diamond cubic Si in Fd-3m, Ga on Si's site next to interstitial Cr, charge 0, spin 5/2, about C3v symmetry, nucleus: Si with 4 Si at 2.35 to 2.36 Å, 4.55 Å from the atom with the most spin, mean of 3 alike by PBEsol on HSE06 geometries (remark: the isotropic part lacks core polarization) => isotropic HFCC of ²⁹Si -3.81 MHz, silicon-29 dipolar hyperfine coupling constant (A∥ − A_iso)/2 -0.14 MHz
4H-SiC, Si-site vanadium paired with C-site Cl, 4H polytype, charge +1, spin 3/2, on the quasi-cubic site of C and the quasi-cubic site of Si, about Cs symmetry, nucleus: Si with 4 C at 1.85 to 1.93 Å, 2.69 Å from the atom with the most spin by r²SCAN on HSE06 geometries (remark: the isotropic part lacks core polarization) => isotropic HFCC of ²⁹Si -11.4 MHz, silicon-29 dipolar hyperfine coupling constant (A∥ − A_iso)/2 -0.50 MHz
Si2N2O in Cmc21, C on N's site next to O on N's site, charge +1, spin 1/2, about C1 symmetry, nucleus: Si with 2 O at 1.59 to 1.78 Å, 1 N at 1.69 Å and 1 C at 1.79 Å, 1.79 Å from the atom with the most spin by r²SCAN on HSE06 geometries (remark: the isotropic part lacks core polarization) => isotropic HFCC of ²⁹Si 46.1 MHz, silicon-29 dipolar hyperfine coupling constant (A∥ − A_iso)/2 -1.41 MHz
zinc-blende SiGe in F-43m, interstitial Mn, an ordered alloy, charge 0, spin 3/2, about C3v symmetry, nucleus: Si with 4 Ge at 2.39 to 2.48 Å and 1 Mn at 2.45 Å, 2.45 Å from the atom with the most spin, mean of 3 alike by r²SCAN on HSE06 geometries (remark: the ground state is unsure; the isotropic part lacks core polarization) => isotropic HFCC of ²⁹Si 18.5 MHz, silicon-29 dipolar hyperfine coupling constant (A∥ − A_iso)/2 1.97 MHz
quartz (SiO2) in P3221, no. 154, (Zr_Si–Hf_Si) defect complex, charge +1, spin 1/2, about C1 symmetry, nucleus: Si with 4 O at 1.59 to 1.63 Å, 3.53 Å from the atom with the most spin by r²SCAN on HSE06 geometries (remark: the isotropic part lacks core polarization) => isotropic HFCC of ²⁹Si 4.30 MHz, silicon-29 dipolar hyperfine coupling constant (A∥ − A_iso)/2 -0.40 MHz
beta-Si3N4, Rh_i defect, charge -2, spin 1/2, about C3h symmetry, nucleus: Si with 4 N at 1.73 to 1.75 Å, 3.08 Å from the atom with the most spin, mean of 6 alike by r²SCAN on HSE06 geometries (remark: this charge is never the stable one; the isotropic part lacks core polarization) => isotropic HFCC of ²⁹Si 2.41 MHz, silicon-29 dipolar hyperfine coupling constant (A∥ − A_iso)/2 -0.30 MHz